Crystal & Space group & Case & Method & Calculated bandgap energy [eV] & expt. \\
\hline
ordered CdS$_{0.8}$Te$_{0.2}$ & R3m & - & GGA-PBEsol & 0.00 & CdS0.8Te0.2 (alloy, wurtzite, P63mc): optical gap 2.0 eV (film, direct allowed transition, optical transmission) \\
HfS$_2$Te$_2$W & P$\bar{6}$m2 & - & LDA & 0.00 & - \\
CN$_2$RuTa$_2$ & Cm & - & GGA-PBE & 0.00 & - \\
InBAsP & Pmn21 & -2.4% biaxial strain in the (001) plane & GGA-PBE & 0.30 & - \\
ordered Ga$_{0.5}$Al$_{0.5}$N & P3m1 & P3m1 order with 33% unlike pairs & HSE06@PBE & 4.07 & - \\
MoSe$_3$TaTe & - & 2D sheet & r²SCAN & 0.00 & - \\
Ti3Al5 & Pmmm & +3% biaxial strain in the (001) plane & GGA-PBE & 0.00 & - \\
K2PbSiTe4 & C2/m & +0.75% biaxial strain in the (001) plane & GGA-PBE & 0.00 & - \\